Simulation summary

formula; symmetry; theory; shear modulus [GPa]; Young's modulus [GPa]; Poisson ratio; density [g/cm³]; hydrostatic bulk modulus [GPa]; universal anisotropy index
Eu2Hf2O7; Fd-3m; r²SCAN; 96.7; 244; 0.26; 8.70; 170; 0.00